Sn2InSbSe5 (P21), Tl substituting for Sn (2-fold site), 1 in 8 by SevenNet-l3i5 (machine-learned potential) (remark: doubtful: it includes the strain energy of another functional's geometry) => substitution energy -0.3 eV
ZrTiGe (I4/mmm), W substituting for Ti, 1 in 10 by r²SCAN+SOC (remark: doubtful: it includes the strain energy of another functional's geometry) => substitution energy 0.4 eV
Sr2ZrAlO6 (I4/mmm), S substituting for O, 1 in 18 by r2SCAN meta-GGA (remark: doubtful) => substitution energy 3.7 eV
ZrTiSn (P4/nmm), Ta substituting for Zr, 1 in 8 by HSE06 hybrid DFT => substitution energy 1.4 eV